Computed values

When the reaction C4H7O* + H2 → butanal + H* at a full inhibitor layer of butanal (bound by butanal → C4H7O* + ½ H2; 5.9 per nm²) on clean molybdenum (110) surface (1.54 nm² cell) is calculated with r2SCAN+rVV10 (remark: this method missed its lab check on layers' densities and losses; a lower path may exist; the reference surface relaxed to a lower form; the saddle may be that of another motion), the apparent barrier (transition state vs. separated reactants) is 0.79 eV and the largest barrier from any local minimum along the path is 0.79 eV.
When diffusion of the Si self-interstitial along the coincidence interface of tetragonal MoSi2(110) with N-terminated WC-type TaN(0001) (matched at 4:9 surface cells, rotated by 0.1°, TaN strained by 2.8% and 2.5%) is calculated with r²SCAN (remark: this method missed its lab check; an idealized interface), the E_segr vs the same defect in bulk MoSi2 (<0 = bound) is -6.63 eV.
When monoclinic (P21/c) HfO2 with Y on 6.25% of the cation sites and Ta on 6.25% of the cation sites (stress-free, one quasi-random Hf28Y2Ta2O64 cell) is calculated with PBEsol (remark: not checked against measurements), the orientationally averaged ε_∞ is 4.98.
When gaseous TeH(SMe)⁻ (doublet, anion of: hydrido(methanethiolato)tellurium) is calculated with ωB97X-D3(BJ), the net Hirshfeld charge on the Te atom is -0.43 e, the net Hirshfeld charge on the single-atom hydrogen ligand of the central tellurium is -0.04 e, the Hirshfeld charge on the methanethiolato ligand is -0.53 e, the Hirshfeld N_α − N_β for the Te atom is 0.54, the Hirshfeld atomic spin population of the lone hydrogen atom on the central tellurium is 0.01 and the Hirshfeld spin population on the methanethiolato ligand is 0.45.